According to ωB97M-V//ωB97X-D3(BJ), the gas-phase dissociation IrCp(NCMe)⁺ → IrCp + MeCN⁺ (NCMe: acetonitrile) (remark: not checked against measurements) has a 0 K dissociation energy of 8.00 eV.
According to ωB97M-V//ωB97X-D3(BJ), the gas-phase dissociation Rh(allyl)(CO)⁺ → Rh(CO)⁺ + allyl (remark: not checked against measurements; unsure, as CCSD(T) disagrees) has a 0 K dissociation energy of 3.13 eV.